Compound, Space group, Theory, Transmittance of daylight through a film 200 nm thick [%], Plasmonic quality −ε1/ε2 at 555 nm, Reflectance at 555 nm [%], Contrast of the reflectance between polarisations at 555 nm [points]
Cu2ZrTe3, "C2/m, no. 12", r2SCAN+rVV10, 0.00, 0.00, 41, 5
BaCuBi, "P63/mmc, no. 194", r²SCAN, 0.00, 0.00, 49, 14
Y4Ge3, "I-43d, no. 220", r²SCAN, 0.00, 0.00, 47, 0
Cu2GeTe3, "Imm2, no. 44", r²SCAN, 0.00, 0.00, 33, 12
InSnSb, "P3m1, no. 156", r²SCAN, 0.00, 0.00, 41, 1